First-principles data

compound	symmetry	system	method	result	measured
BaCuSb	P63/mmc, no. 194	-	r²SCAN	mass density 6.11 g/cc; energy relative to the most stable decomposition products -19 meV per atom; cohesive energy of the solid 3.67 eV atom⁻¹	-
Rb2LuCl5	C2/m, no. 12	-	PBE	mass density 3.34 g/cc; energy relative to the most stable decomposition products 7 meV per atom; cohesive energy of the solid 3.79 eV atom⁻¹	-
Ti2VSnB4	P-6m2, no. 187	-	r²SCAN	mass density 5.92 g/cc; energy relative to the most stable decomposition products 105 meV per atom; cohesive energy of the solid 6.06 eV atom⁻¹; DOS at EF 0.41 per eV per atom	-
V4CN3	Pm-3m	no spin	r²SCAN	mass density 6.17 g/cc; cohesive energy of the solid 6.08 eV atom⁻¹; DOS at EF 0.742 per eV per atom	-
Sc3Ni3In4	Im-3m, no. 229	-	r²SCAN	mass density 6.70 g/cc; cohesive energy of the solid 3.91 eV atom⁻¹; DOS at EF 0.60 per eV per atom	-
Na9Sm6NbO16	P-42m, no. 111	-	HSE06	mass density 5.40 g/cc; energy relative to the most stable decomposition products 7 meV per atom	-
Y3AuO6	P-1, no. 2	no spin	r²SCAN	mass density 6.86 g/cc; cohesive energy of the solid 6.29 eV atom⁻¹	-
GdZr4C5	P4/nmm, no. 129	-	r²SCAN	mass density 7.04 g/cc; energy relative to the most stable decomposition products 110 meV per atom; cohesive energy of the solid 7.25 eV atom⁻¹; DOS at EF 0.32 per eV per atom	-
Y3Pt2P2	R-3m, no. 166	-	r2SCAN+rVV10	mass density 7.57 g/cc; energy relative to the most stable decomposition products 305 meV per atom; cohesive energy of the solid 5.91 eV atom⁻¹; DOS at EF 0.26 per eV per atom	-
Rb4PdC16Cl6	Cm, no. 8	-	r2SCAN+rVV10	mass density 2.86 g/cc; energy relative to the most stable decomposition products 31 meV per atom; cohesive energy of the solid 5.89 eV atom⁻¹	-
MoRhGeAs	Pmn21, no. 31	-	r²SCAN	mass density 8.92 g/cc; energy relative to the most stable decomposition products 184 meV per atom; cohesive energy of the solid 4.70 eV atom⁻¹; DOS at EF 0.40 per eV per atom	-
NiO2	Pnma, no. 62	-	r²SCAN	mass density 5.59 g/cc; cohesive energy of the solid 4.29 eV atom⁻¹	-
Hf9Zr4Fe23	Amm2	-	r²SCAN	mass density 10.00 g/cc; energy relative to the most stable decomposition products 40 meV per atom; cohesive energy of the solid 5.40 eV atom⁻¹; DOS at EF 0.52 per eV per atom	-
D022 TaGa3	-	-	PBE	mass density 10.09 g/cc; energy relative to the most stable decomposition products 7 meV per atom; cohesive energy of the solid 4.16 eV atom⁻¹; DOS at EF 0.21 per eV per atom	-
Sr3In2P4	Pnnm, no. 58	-	r²SCAN	mass density 4.20 g/cc; energy relative to the most stable decomposition products -14 meV per atom; cohesive energy of the solid 3.66 eV atom⁻¹	density 4.28 g/cm³ (orthorhombic, X-ray density)
Ti6Os7P5	P-6, no. 174	-	r²SCAN	mass density 11.61 g/cc; energy relative to the most stable decomposition products 114 meV per atom; cohesive energy of the solid 6.41 eV atom⁻¹; DOS at EF 0.59 per eV per atom	-
Rb3K7S5	C2, no. 5	-	r²SCAN	mass density 2.16 g/cc; energy relative to the most stable decomposition products 10 meV per atom; cohesive energy of the solid 2.77 eV atom⁻¹	-
AgBiSe2	P63mc, no. 186	-	r2SCAN+rVV10	mass density 7.24 g/cc; energy relative to the most stable decomposition products 31 meV per atom; cohesive energy of the solid 3.08 eV atom⁻¹	AgBiSe2 (P-3m1): density 7.95 g/cm³ (300 K, X-ray density)
Cs2Ag2SnS4	Fddd, no. 70	-	PBE	mass density 4.10 g/cc; energy relative to the most stable decomposition products -14 meV per atom; cohesive energy of the solid 3.14 eV atom⁻¹	Cs2Ag2SnS4 (orthorhombic): density 4.796 g/cm³ (calculated from X-ray cell)
Fe3Al2B3O12	Ia-3d	-	r2SCAN+U	mass density 4.58 g/cc; energy relative to the most stable decomposition products 97 meV per atom	-
NiFeOF3	Amm2, no. 38	-	PBE	mass density 4.55 g/cc; energy relative to the most stable decomposition products 56 meV per atom; cohesive energy of the solid 4.40 eV atom⁻¹	-
Sc4Ir7As6	Im-3m, no. 229	-	r²SCAN	mass density 12.00 g/cc; energy relative to the most stable decomposition products 40 meV per atom; cohesive energy of the solid 5.74 eV atom⁻¹; DOS at EF 0.33 per eV per atom	-
SrSiTeO6	P6322, no. 182	-	r²SCAN	mass density 4.88 g/cc; cohesive energy of the solid 5.17 eV atom⁻¹	-
Lu2Ni3Si5	Ibam	-	PBE	mass density 7.53 g/cc; energy relative to the most stable decomposition products -8 meV per atom; cohesive energy of the solid 5.28 eV atom⁻¹; DOS at EF 0.26 per eV per atom	-